orthorhombic Hf$_{0.5}$Zr$_{0.5}$O$_{2}$(100)/amorphous SiO$_{2}$ stack, Zr atom (bonded to 7 O at 2.09 to 2.64 Å and 1 H at 2.15 Å; bonded to the added H; 3.6 Å into the orthorhombic Hf0.5Zr0.5O2 from the interface) at interstitial H (charge -1; 4.1 Å into the orthorhombic Hf0.5Zr0.5O2 from the interface) in a stack by r²SCAN ΔSCF on HSE06 geometries (remark: atoms' shifts narrowly missed their lab check; one small model of the interface; the alloy is an ordered stand-in) => E$_{B}$(Zr 3d, with defect) − E$_{B}$(Zr 3d, same atom without defect) -0.17 eV
baddeleyite (ZrO$_{2}$), magnesium incorporated on the zirconium sublattice, charge 0, atom: Zr with 6 O at 2.06 to 2.23 Å, 3.7 Å from the defect by PBEsol ΔSCF on r²SCAN geometries (remark: such values missed their lab check, which had only other elements) => Zr 3d core-level shift relative to the perfect crystal 0.03 eV